{"formula": "LaRhPdSbAs", "sg": "P4/nmm", "xc": "r²SCAN", "field gradient Vzz (Sb) [×10²¹ V/m²]": -16.4, "field gradient's asymmetry (Sb)": 0.00, "quadrupole coupling size (Sb) [MHz]": 215, "highest NQR line (Sb) [MHz]": 64.5, "field gradient Vzz (As) [×10²¹ V/m²]": 0.38, "field gradient's asymmetry (As)": 0.00}
{"formula": "ScMg16Al12", "sg": "I-43m", "xc": "r²SCAN", "plasma frequency [eV]": 3.73, "rms Fermi velocity [×10⁵ m/s]": 5.23, "resistivity times mean free path [×10⁻¹⁶ Ω m²]": 21.0}
{"formula": "Ba2IrF8", "sg": "C2/m", "xc": "r²SCAN", "mean spins with what they induce (Ir) [μB]": 1}
{"formula": "SrSc4Au5", "sg": "P4/mmm", "xc": "r²SCAN", "interband ε2 (0.5 eV)": 111, "interband ε2 (0.75 eV)": 42, "interband ε2 (1 eV)": 15, "interband ε2 (1.25 eV)": 9.1, "interband ε2 (1.5 eV)": 6.7, "interband ε2 (2 eV)": 6.5}
{"formula": "Cs3La2CeSe6", "sg": "C2/m", "xc": "r2SCAN+rVV10", "mean Bader charge (Cs) [e]": 0.77, "mean Bader charge (La) [e]": 1.86, "mean Bader charge (Ce) [e]": 1.82, "mean Bader charge (Se) [e]": -1.31}
{"formula": "ordered Na0.75Li0.25Br", "sg": "Cmmm", "xc": "r2SCAN+rVV10 shifted to the HSE06 gap", "refractive index at long wavelengths": 1.72, "electronic permittivity": 2.96, "refractive index at 589 nm": 1.75, "birefringence at long wavelengths": 0.001, "birefringence at 589 nm": 0.001, "Abbe number": 37}
{"formula": "Ba2Au3ZnSb4", "sg": "P-4m2", "xc": "r2SCAN+rVV10", "quadrupole coupling size (Zn) [MHz]": 3.85, "highest NQR line (Zn) [MHz]": 1.16}
{"formula": "SrV4O9", "sg": "P4/n", "xc": "r2SCAN+U", "largest spin moment within a sphere [μB]": 0.70, "mean spin splitting in the top 1 eV of filled states [eV]": 0.024, "mean spin splitting in the bottom 1 eV of empty states [eV]": 0.024, "best other order less best altermagnet [meV per magnetic atom]": -0.1}
{"formula": "Ba3Y2WO9", "sg": "P-3m1", "xc": "r²SCAN", "shear modulus [GPa]": 73.3, "Young's modulus [GPa]": 186, "Poisson ratio": 0.27, "density [g/cm³]": 6.54, "hydrostatic bulk modulus [GPa]": 132, "universal anisotropy index": 0.38}
{"formula": "CuTa2O6", "sg": "P-1", "xc": "r²SCAN", "elastic constant (C11) [GPa]": 269, "elastic constant (C12) [GPa]": 91.4, "elastic constant (C13) [GPa]": 68.6, "elastic constant (C22) [GPa]": 225, "elastic constant (C23) [GPa]": 90.8, "elastic constant (C33) [GPa]": 182}
{"formula": "Sc3Mn8Al", "sg": "P1", "xc": "r²SCAN", "computed band gap [eV]": 0.00}
{"formula": "BaSeO4", "sg": "Pnma", "xc": "r²SCAN", "mean Bader basin volume (Ba) [Å³]": 24.0, "mean Bader basin volume (Se) [Å³]": 8.1, "mean Bader basin volume (O) [Å³]": 15.7}
{"formula": "MgRh2Zn2Ga2", "sg": "R-3m", "xc": "r²SCAN", "electrons per atom (filled shells, Ga 4p)": 2.7, "band centre from the Fermi level (filled shells, Ga 4p) [eV]": -3.69}
{"formula": "SiH3Te", "sg": "P-1", "xc": "r2SCAN+rVV10", "energy of formation [eV per atom]": 0.02}
{"formula": "Ni2Pt2GeSi", "sg": "P4mm", "xc": "r²SCAN", "permittivity at 633 nm (ε1)": 1.2, "permittivity at 633 nm (ε2)": 21}
{"formula": "SrPdGe", "sg": "I41md", "xc": "r²SCAN", "volume [Å³ per atom]": 24.1}